AgMn2Te4Tl (space group #121); LDA; net magnetic moment: 0.00 μB per atom
Cu2NiS4Sn (space group #82); LDA; net magnetic moment: 0.12 μB per atom
Fe2P2O7 (space group C2/m); r²SCAN; net magnetic moment: 0.73 μB per atom
F4Rb2V (space group #139), +0.5% equibiaxial strain in (001); r2SCAN+D3(BJ); net magnetic moment: 0.00 μB per atom
As2Cd2CuO8 (space group #2); B3LYP; net magnetic moment: 0.08 μB per atom
AlMn (space group #221); r²SCAN; net magnetic moment: 1.66 μB per atom
CrSe2 (space group Pa-3); HSE06; net magnetic moment: 0.69 μB per atom
CuHfSc (space group #129), fixed HfTiCu cell; LDA; net magnetic moment: 0.07 μB per atom